Simulation summary

wurtzite AlN(0001) thin-film capacitor with its top and bottom Al(001) electrodes shorted together, t_FE = 8 cation layers, Al (FCC) strained to match the FE, single domain, abrupt metal/FE interfaces / RPBE on r2SCAN+rVV10 geometries (remark: the same calculation in HSE06 missed its lab check; an electrode reconstructed) / electron barrier height for polarization directed away from the interface: 1.93 eV / φ_Bn at the interface where P points from the film into the electrode: 1.96 eV / hole barrier height for polarization directed away from the interface: 2.41 eV / hole barrier height for polarization directed toward the interface: 2.38 eV
Ir(111), with a quarter layer of O in fcc hollows (2×2), surface Ir atom (bonded to 9 Ir, and to 2 C of the adsorbate; 1.1 Å below the adsorbate-free surface's top heavy atom; one of 2 alike) beside intact adsorbed benzene, coverage 0.98 per nm² / r2SCAN on r2SCAN+rVV10 geometries (remark: a bond of the surface opens) / atoms-in-molecules (AIM) charge on Ir in the ground state: 0.07 e / Bader charge on core-ionised Ir, counting the hole's positive charge: -0.09 e
amorphous indium-gallium oxide (3:1 In:Ga), O atom (bonded to 2 In and 2 Ga; to 1 In and 2 Ga without the defect; 3.51 Å from the defect) at an O vacancy holding one H (charge +1; as H on metal; the missing O was bonded to 1 In and 2 Ga; nearest metals Ga at 1.8 Å, Ga at 2.2 Å, In at 2.3 Å, In at 3.2 Å and Ga at 3.2 Å) / LAK on r2SCAN geometries (remark: such values missed their lab check; a learned potential made the glass) / ¹⁷O quadrupole coupling constant (C_Q): -2.61 MHz
amorphous WO3 with 4.1 OH per nm² (a model of tungsten's native oxide), reaction Ru(tmm)(CO)3 → Ru(tmm)(CO)2* + CO (Ru(tmm)(CO)3 = tricarbonyl(trimethylenemethane)ruthenium), 1.46 nm² cell / optB88-vdW//r2SCAN+rVV10 (remark: not checked against measurements; one patch of a glass that a learned potential made) / ΔE_r for forming the adsorbed products from the non-interacting reactants: 0.40 eV / energy of the separated products relative to the separated reactants: 0.56 eV / energy of desorption of the volatile product: 0.15 eV
C2H6 adsorbed on Si-terminated C49-TiSi2(021) (axes a < c < b) / detailed balance with unit sticking on r2SCAN+rVV10//rev-vdW-DF2 (remark: the same calculation in rev-vdW-DF2 missed its lab check on binding energies) / log10 k_des (s⁻¹) at 200 °C: 11.9 / log10 k_des (s⁻¹) at 300 °C: 12.1 / log10 k_des (s⁻¹) at 400 °C: 12.2
pristine Mo(110), Cl atom (bonded to 3 Mo of the surface; one of 2 alike) of the adsorbed product of the step MoO2Cl* → MoO2* + Cl* (earlier: MoO2Cl2 dissociates at its bond to Cl), adsorbed at an areal density of 0.89/nm² / r2SCAN ΔSCF on r2SCAN+rVV10 geometries (remark: its lab check passed, but had no case like this; the product may have lower forms) / Cl 2p3/2 core-level binding energy relative to E_F (calibrated against one experimental peak): 199.41 eV
Hf(OiPr)4 adsorbed on amorphous SiO2 with 2.1 OSiMe3 and 2.1 OH per nm², coverage 0.69 per nm², reacted: split into HfSiC12H30O4 (with C3H9OSi from the surface, on O) and C3H7O (on Si), 1 Hf-O bond opened / r2SCAN+rVV10 (remark: not checked against measurements; one small patch, and a learned potential made the glass; counts from the monomer, though the vapour can be largely dimers; the surface is metastable, as it has a lower form; other products may be lower) / reactive chemisorption energy, gas-phase reference (negative = exothermic): -1.15 eV
NF2 on clean Cu(111), associative (non-dissociative) adsorption at 1.14 nm⁻² / rev-vdW-DF2 (remark: the same calculation in r2SCAN+rVV10 missed its lab check) / E_ads (negative for stable adsorption): -1.08 eV
non-crystalline InGaZnO4 formed by cooling at 270 kelvin per picosecond, O atom (bonded to 1 Ga and 3 Zn; 3.63 Å from the defect) at an O vacancy holding one H (charge -1; as H on metal; the missing O was bonded to 2 In and 1 Ga; nearest metals Zn at 1.7 Å, In at 2.0 Å, In at 2.5 Å, Zn at 3.0 Å and Ga at 3.5 Å) / LAK on r2SCAN geometries (remark: such values missed their lab check; a learned potential made the glass; it may ionize in a larger cell; metals trap two of the electrons, and in HSE06 such forms are almost never as stable as charge +1) / ¹⁷O quadrupole coupling constant (C_Q): -2.78 MHz
TiN (Fm-3m, #225), freestanding (111) thin film (t = 0.61 nm), 5 atomic layers thick, Ti-terminated top and bottom, current in the [1-21] direction at 300 K / RPBE on rescaled r2SCAN geometries (remark: not checked against measurements) / ballistic conductance per unit width at E − E_F = -0.2 eV: 6.26 G₀/nm / ballistic conductance per unit width at E − E_F = -0.1 eV: 5.54 G₀/nm / ballistic conductance per unit width at E − E_F = +0.1 eV: 5.22 G₀/nm / ballistic conductance per unit width at E − E_F = +0.2 eV: 5.75 G₀/nm
amorphous Al2O3 with 7.2 OH per nm², bis(cyclopentadienyl)dihydridomolybdenum adsorbed on a full inhibitor layer of acetic acid (bound by AcOH + OH* → C2H3O2* + H2O; 5.4 per nm²), 1.11 nm² cell / transition-state theory on HSE06-D3(BJ)//r2SCAN+rVV10 (remark: not checked against measurements; one patch of a glass that a learned potential made; the reference layer relaxed to a lower form; the slab has a lower form; with estimated vibrations) / activation energy of non-dissociative desorption at 250 °C (Arrhenius): 0.54 eV / log10(k_des/s⁻¹) for molecular desorption at 150 °C: 10.6 / log10(k_des/s⁻¹) for molecular desorption at 250 °C: 11.8 / log10(k_des/s⁻¹) for molecular desorption at 350 °C: 12.7
amorphous In-Ga-Zn oxide (In:Ga:Zn = 1:2:1), In atom (bonded to 6 O; 3.11 Å from the defect) at interstitial H (charge -1; as H on metal; nearest metals In at 1.8 Å, Ga at 2.2 Å, Ga at 2.7 Å, Zn at 3.1 Å and In at 3.1 Å) / r2SCAN (remark: such values missed their lab check, which had only other elements; a learned potential made the glass; usually not the lowest form at this charge) / ¹¹⁵In NQCC (C_Q): -171 MHz / quadrupole asymmetry parameter η: 0.68
clean Ge(001)-2×1, reaction Al (adatom) + Ge (top layer) → Al (top layer) + Ge (adatom) (an adatom's exchange into the top layer), 2.56 nm² cell / rev-vdW-DF2//r2SCAN+rVV10 (remark: not checked against measurements) / net energy change on reaction, ΔE: 0.06 eV / ΔE to the best-site product found: 0.00 eV
zinc-blende GaAs (F-43m), interstitial H next to interstitial H, charge 0, Cs but nearly D2d symmetry / r2SCAN / bond length r(H–H) in the defect center (64-site supercell, one k point): 0.749 Å / total spin magnetic moment: 0 μB
Ni at the Σ3 [1-10] symmetric tilt grain boundary with (111) boundary plane in bcc W, interstitial site, solute coverage 2.87 atoms/nm² / r2SCAN + Landauer transport (remark: this method missed its lab check on pure metals' clean boundaries; may not be converged) / increase in resistance-area product over the clean boundary: -0.42 fΩ m² / resistance-area product: 1.05 fΩ m² / average electron reflection coefficient: 47.0 % / specific Landauer conductance (per unit area): 0.4477 ×10¹⁵ S/m²
reaction 3 Ir(acac)3(g) + 5 SiH4(g) → Ir3Si5(s) + 9/2 CH3CHCH2(g) + 9 CH2CO(g) + 9/2 C2H4(g) + 9/2 CO2(g) + 10 H2(g), acac: acetylacetonate / rev-vdW-DF2 (remark: this method missed its lab check, putting depositions too far uphill) / ΔE_el for the reaction: 9.37 eV / Gibbs reaction energy at 200 °C, all gases at 1 bar each: -10.80 eV / Gibbs reaction energy at 300 °C, all gases at 1 bar each: -14.55 eV / Gibbs reaction energy at 400 °C, all gases at 1 bar each: -18.30 eV
the aqueous conversion of [Mn(C2H4O7P2)(H2O)4]²⁻ (octahedral, sextet, ligand bound by 2 phosphoryl O, protonated at alcohol O) to [Mn(C2H5O7P2)(OH)(H2O)2]²⁻ (trigonal bipyramidal, sextet, ligand bound by 2 phosphoryl O, protonated at alcohol O and phosphoryl O), balanced by liquid water; ligand, in any protonation state: 1-hydroxyethane-1,1-diphosphonate / ωB97M-V/SMD//B3LYP-D4 with no outer waters (remark: not checked against measurements) / ΔG° at 25 °C: 11.4 kJ mol⁻¹
adsorbed W monomer on clean α-MoO3(010), no reaction with the surface / HSE06+D3(BJ)//r2SCAN+rVV10 (remark: the same calculation in r2SCAN+rVV10 missed its lab check; an atom lies within the surface; rests on an intact structure that is metastable against reacting with the surface; the program warned about an electronic state) / adsorption energy relative to the isolated gas-phase atom (positive = exothermic): 7.32 eV
trivalent Si center back-bonded to two Si atoms and one O atom near the Si(001)/SiO2 interface, 1.2 Å into the Si from interface 1, total charge 0, reaction: Si• + HCl → Si-Cl + H / LC-ωPBE (remark: one path at one site in one model; the released atom ends up bonded, not free; an end point may not be fully relaxed; not checked against measurements) / ΔE of reaction, isolated reactants to isolated products: 0.14 eV
Si(100)-(2×1), with one Cl on each dimer atom, C atom (in C6H10; bonded to 2 C, and to Si of the surface) of reacted 3-hexyne (turned into C6H10Cl (with Cl from the slab, on Si)), coverage 0.85 per nm² / r2SCAN on r2SCAN+rVV10 geometries (remark: other products may be lower) / atoms-in-molecules (AIM) charge on C in the ground state: -0.49 e / Bader charge on core-ionised C, counting the hole's positive charge: -1.46 e / Bader electrons gained by the adsorbate upon core-hole creation (overestimates the charge transfer): 0.46
gas-phase dissociative ionization e⁻ + GeMe3(OH) → GeMe3 + OH⁺ + 2 e⁻ / B2GP-PLYP-D3(BJ)//ωB97X-D3(BJ) (remark: not checked against measurements) / thermochemical threshold E_th(0 K): 17.49 eV
Si–N bond cleavage in Si(OH)3-NHBH2 (a cluster model of SiBN) by H3PO4 in aqueous solution, 3 extra explicit H2O, [etchant] = 1 M, direct route, no adduct / ωB97M-V/C-PCM//B3LYP-D4 (remark: this method missed its lab check; ωB97M-V's Si-N barriers are far below those from measured etch rates) / effective activation Gibbs energy at 25 °C (maximum rise above the lowest preceding minimum, reactants included): 101.0 kJ mol⁻¹ / log10(k_Eyring/s⁻¹) per bond at 25 °C with 1 mol/L etchant: -4.9
InAl7N8 (Cm, #8), Cl_i, atomically ordered alloy / r2SCAN with HSE06 band edges (remark: a lower state may be missing; not converged with the cell's size; such peaks were too low in GaN) / emission maximum assuming radiative hole capture by a center of charge -1: 2.40 eV
Ti2CN (I41/amd), Mo migration by the interstitial mechanism, an ordered alloy / r2SCAN (remark: not checked against measurements) / migration energy in the (001) plane: 1.14 eV / activation energy for migration in three dimensions: 1.25 eV / formation energy of the highest transition state for Mo migration, referenced to bulk Mo: 11.12 eV
reaction Al(EtCp)Cl2* → Al(EtCp)Cl* + Cl* on Al/Ir-terminated IrAl(110) / rev-vdW-DF2 / transition-state Al–Cl bond length for the bond being broken: 2.88 Å / transition-state imaginary-mode wavenumber with immobile slab atoms, sign dropped: 70 cm-1 / q_ads(TS), net Bader charge: -0.30 e / ZPE(TS) − ZPE(reactant state): -0.02 eV
Ti:HfO2 in the non-polar Pbcn phase, 18.8% Ti on cation sites, fully relaxed Hf26Ti6O64 supercell, one special quasi-random structure / PBEsol (remark: not checked against measurements) / total energy difference with respect to the polar Pca2_1 polymorph: 9.6 meV per formula unit
a-HfO2 with an OH site density of 6.7 sites/nm², reaction OH* + Hhfac → hfac* + H2O (Hhfac = hexafluoroacetylacetone (enol)), cell footprint 1.19 nm², gas pressure set to 10 Pa / transition-state theory on HSE06-D3(BJ)//r2SCAN+rVV10 (remark: r2SCAN+rVV10 missed its lab check on sticking probabilities; one patch of a glass that a learned potential made; other bonds change too; with estimated vibrations) / decadic logarithm of the reverse reaction rate constant, k in s⁻¹, at 250 °C: 6.7
Hf0.5Zr0.5O2:Si (Pca2₁, Si on 6.25% of cation sites), biaxially strained (-2%) (111) film, single Hf15Zr15Si2O64 SQS, coherent polarization reversal by exchange of the polar and nonpolar spacer layers / r2SCAN (remark: the same calculation in r2SCAN+rVV10 missed its lab check; real films switch at far lower fields) / E_c (intrinsic, max. path slope, forward): 11.5 MV/cm / intrinsic E_c from the steepest slope of the path (backward): 9.6 MV/cm
gas-phase dissociation GaEt → Ga + C2H5 / ωB97M-V//ωB97X-D3(BJ) (remark: not checked against measurements) / energy required to break the bond at T = 0 K: 2.39 eV
Al3Sc (Pm-3m, #221), boron trapped by the scandium vacancy, 4 Al and 1 Sc around B, counting Sc vacancy formation relative to pure Sc, B chemical potential set by its α-rhombohedral phase / PBEsol on rescaled r2SCAN geometries (remark: not checked against measurements; a site further from the vacancy may bind it more) / E_sol (no ZPE): 4.03 eV
4H-SiC, O_i–P_Si pair, most stable configuration of each charge state / HSE06 (remark: not checked against measurements) / charge-state transition level (+1/−1) referenced to the VBM: 2.27 eV / pressure coefficient of the (+1/-1) charge transition level with respect to the valence band edge: 0 meV/GPa / ∂(E_CBM − ε(+1/-1))/∂P: 2 meV/GPa
a-Ta2O5 with an OH site density of 4.7 sites/nm², reaction Ru(tmm)(CO)3 → Ru(tmm)(CO)2* + CO (Ru(tmm)(CO)3 = tricarbonyl(trimethylenemethane)ruthenium) at a full inhibitor layer of acetylacetone (enol) (bound by Hacac + OH* → C5H7O2* + H2O; 3.1 per nm²), cell footprint 1.27 nm², gas pressure set to 10 Pa / transition-state theory on r2SCAN+rVV10 (remark: not checked against measurements; an unconfirmed saddle; one patch of a glass that a learned potential made; the slab has a lower form; with estimated vibrations) / log10(r_net / s⁻¹) per site at 150 °C, competing reactions neglected: -17.1 / log10(r_net / s⁻¹) per site at 250 °C, competing reactions neglected: -14.0 / log10(r_net / s⁻¹) per site at 350 °C, competing reactions neglected: -11.9